MEAM (force field) predicts that Pd2Ni5 (C2/m) (remark: without LO-TO splitting) has a top zone-centre optical mode of 259 cm^-1.
SevenNet-0+D3(BJ) (machine-learned potential) gives Cs2HF (R-3m) (remark: without LO-TO splitting) a top zone-centre optical mode of 548 cm^-1.
PET-OMat-S+D3(BJ) (machine-learned potential) predicts that ZrSnS4 (P2/m) (remark: without LO-TO splitting) has a top zone-centre optical mode of 332 cm^-1.
PET-OMat-S (machine-learned potential) gives CoAl5 (P2/m) (remark: without LO-TO splitting) a top zone-centre optical mode of 395 cm^-1.